Simulation summary

With SevenNet-l3i5 (machine-learned potential), we obtain for SnSiO4 (C2221) an elastic Debye temperature of 270.6 K.
With MACE-MPA-0 (machine-learned potential), we obtain for GeSi5 (C2/m) an elastic Debye temperature of 491.9 K.
With DFT-PBEsol, we obtain for rhombohedral Cd₂La₃Ca₃ (R3̄m, no. 166) an elastic Debye temperature of 152.7 K.
Calculations on In2AlPSb2 (P3m1) with DFT-PBEsol yield an elastic Debye temperature of 231.8 K.
Calculations on monoclinic SnGe₂S₆ (C2, no. 5) with MACE-MPA-0+D3(BJ) (machine-learned potential) yield an elastic Debye temperature of 235.2 K.
With DFT-PBE, we obtain for In2AlAs2Sb (Imm2) (remark: doubtful) an elastic Debye temperature of 247.4 K.
Calculations on tetragonal FeCrV₂ (P4/mmm, no. 123) with DFT-PBEsol yield an elastic Debye temperature of 529.5 K.
Calculations on rhombohedral PbSnNi₃S₂ (R3̄m, no. 166) with SevenNet-0 (machine-learned potential) yield an elastic Debye temperature of 211.5 K.